First-principles data

At the LAK on r2SCAN geometries level, a Ga atom (bonded to 4 O; 2.47 Å from the defect) at interstitial H (charge -1; as a hydroxyl; nearest metals Ga at 2.5 Å, Ga at 2.6 Å, Zn at 2.6 Å, In at 2.7 Å and Ga at 2.8 Å) in a-InGaZnO4 (cooling rate 270 K/ps) (remark: such values missed their lab check; a learned potential made the glass; it may ionize in a larger cell; metals trap two of the electrons, and in HSE06 such forms are almost never as stable as charge +1; includes a lasting rearrangement of the glass) shows a nuclear quadrupole coupling constant C_Q of ⁷¹Ga of -12.8 MHz.